First-principles data

With rev-vdW-DF2//r2SCAN+rVV10, we obtain for InMe3 adsorbed on bare β-Si3N4(0001) (molecular adsorption, coverage 0.67 nm⁻²) (remark: not checked against measurements; partly dissociated, with a bond stretched by over 18%; the surface is metastable, as it has a lower form; at best metastable, as a reacted form is lower in r2SCAN+rVV10) a ΔE_ads (negative means binding) of -2.95 eV.
With HSE06 on r2SCAN+rVV10 geometries, we obtain for wurtzite-type AlN with scandium substituted on 41.7% of the cation sites ((0001) thin film, in-plane biaxial strain 0%, one Al28Sc20N48 quasirandom supercell, homogeneous ferroelectric switching along the path through the planar h-BN-like configuration) (remark: not checked against measurements) a barrier height for polarization switching of 169.2 meV per formula unit.